DFT results

Compound  Case  Theory  Remark  Result
α-cristobalite SiO2(101) with 4.9 F per nm²  surface F atom (bonded to C of the adsorbate; 0.3 Å above the adsorbate-free surface's top heavy atom) beside reacted CF2 (turned into CF3 (with F from the slab, on Si)), coverage 0.61 per nm²  r²SCAN+rVV10  other products may be lower  d(F–C_ads) 1.36 Å
bare (110) face of GaAs  F atom (bonded to C; 3.6 Å above the adsorbate-free surface's top heavy atom; one of 3 alike) of intact adsorbed hexafluoroacetylacetone (enol), areal coverage of 0.74 per square nanometer  r²SCAN+rVV10  -  bonded F–C distance 1.34 Å